## In3PAs2 (#44), (001) biaxial strain, ε = -0.8%
r2SCAN results
distance from P to its farthest first-shell neighbor: 2.570 Å
strain perpendicular to the (001) plane: 0.866 %